Simulation summary

| Compound | Space group | Functional | Calculated VBM–CBM gap [eV] |
|---|---|---|---|
| Pt15Sc16RhO56 | R-3m | r2SCAN meta-GGA | 0.3 |
| MnFe15P64 | C2 | r2SCAN meta-GGA | 0.7 |